When Au substituting for Ni (AuNi) in D019 Ni3In (1 out of 18) is calculated with HSE06 (remark: doubtful: the cells may differ in a second way, such as a distortion that only some of them made, so their differences needn't come from the stated change), the DOS within ~0.4 eV of E_F is 0.278 states/eV per atom, the degree of spin polarisation around E_F is -14.14 %, the total spin moment m_s of the cell is 10.87 μ_B and the maximum local spin moment is 0.899 μ_B. We ran HSE06 on orthorhombic ScTeS (Cmcm) and found that its DOS within ~0.4 eV of E_F is 0.192 states/eV per atom. When Pd substituting for Ir (PdIr) in rhombohedral IrCoNi2Al4 (R-3m) (1 out of 4) is calculated with r2SCAN+rVV10, the DOS within ~0.4 eV of E_F is 0.360 states/eV per atom, the degree of spin polarisation around E_F is -16.99 %, the total spin moment m_s of the cell is 7.095 μ_B and the maximum local spin moment is 1.283 μ_B. When enargite-type Cu3SbS4 is calculated with r²SCAN, the DOS within ~0.4 eV of E_F is 0.206 states/eV per atom. When CaY2Pd (P4/mmm) is calculated with HSE06, the DOS within ~0.4 eV of E_F is 0.743 states/eV per atom. When monoclinic Sr3Pt7Au2 (C2/m) is calculated with vdW-DF-cx, the DOS within ~0.4 eV of E_F is 0.516 states/eV per atom. When tetragonal PtPdAgGa (P4mm) is calculated with r²SCAN, the DOS within ~0.4 eV of E_F is 0.253 states/eV per atom. We ran r²SCAN on a neutral Al vacancy in Ca2RhAl3 (R-3m) (24-atom cell) and found that its DOS within ~0.4 eV of E_F is 0.498 states/eV per atom. We ran HISS on hexagonal Au6AgSn (P-6m2) and found that its DOS within ~0.4 eV of E_F is 0.216 states/eV per atom. We ran MS-B86bl on UPS (P4/nmm) and found that its DOS within ~0.4 eV of E_F is 1.433 states/eV per atom, its degree of spin polarisation around E_F is 71.40 % and its maximum local spin moment is 2.011 μ_B. When it is measured, the ordered moment is 1.6 μB (ZrSiS type, for U). When a neutral U monovacancy (VU) in cubic U3As4 (I-43d) (supercell of 28 atoms) is calculated with HSE06, the DOS within ~0.4 eV of E_F is 0.329 states/eV per atom, the degree of spin polarisation around E_F is 45.26 %, the total spin moment m_s of the cell is 18.18 μ_B and the maximum local spin moment is 1.870 μ_B. When Ge substituting for Ni (GeNi) (6-fold site) in cubic GdNi7O12 (Im-3) (1 out of 14) is calculated with BEEF-vdW, the DOS within ~0.4 eV of E_F is 0.570 states/eV per atom, the degree of spin polarisation around E_F is -17.96 %, the total spin moment m_s of the cell is 20.63 μ_B and the maximum local spin moment is 6.748 μ_B. We ran r²SCAN on a neutral Ir monovacancy (VIr) in tetragonal SrIrGe3 (I4mm) (supercell of 25 atoms) and found that its DOS within ~0.4 eV of E_F is 0.355 states/eV per atom. When Sb substituting for Sn (SbSn) (next to 1 Ge and 3 Sn) in monoclinic SnGe2 (Cm) (1 out of 12) is calculated with HSE12, the DOS within ~0.4 eV of E_F is 0.165 states/eV per atom. We ran MS-PBEl on a neutral S monovacancy (VS) (next to 6 Zr) in hexagonal HfZrCS (P-6m2) (supercell of 32 atoms) and found that its DOS within ~0.4 eV of E_F is 0.256 states/eV per atom. When orthorhombic ordered CoGa0.25Al0.75 (Pmmm) is calculated with r²SCAN, the DOS within ~0.4 eV of E_F is 0.478 states/eV per atom. We ran TM on Hf5ZrSn2Ge (Amm2) and found that its DOS within ~0.4 eV of E_F is 0.455 states/eV per atom and its enthalpy of mixing ΔH_mix from the P-62m end members Hf6Sn2Ge and Zr6Sn2Ge is 14.11 meV/atom. When a neutral H interstitial in Y6SnP2S3 (P-1) (36-atom cell) is calculated with PBEsol, the DOS within ~0.4 eV of E_F is 0.310 states/eV per atom. We ran r2SCAN+D3(BJ) on trigonal HfZrTiTe6 (P3m1) and found that its DOS within ~0.4 eV of E_F is 0.335 states/eV per atom. We ran PBEsol on P substituting for Sb (5-fold site) in Sr2Ir4SnSb3 (C222) (1 in 9) and found that its DOS within ~0.4 eV of E_F is 0.564 states/eV per atom. When a neutral O vacancy in Pd6BiO8 (Fm-3m) (30-atom cell) is calculated with HSE12s, the DOS within ~0.4 eV of E_F is 0.179 states/eV per atom. When tetragonal CaZn2Al2 (I4/mmm) is calculated with HSE06, the DOS within ~0.4 eV of E_F is 0.300 states/eV per atom. We ran r2SCAN+SOC on a neutral Hf monovacancy (VHf) in tetragonal Hf2TiGe2 (P4/mbm) (supercell of 30 atoms) and found that its DOS within ~0.4 eV of E_F is 0.727 states/eV per atom. When I substituting for S (IS) (next to 2 Mo and 1 Ta) in a sheet of TaMoS2Se2 (1 out of 12) is calculated with HSE06, the DOS within ~0.4 eV of E_F is 0.243 states/eV per atom.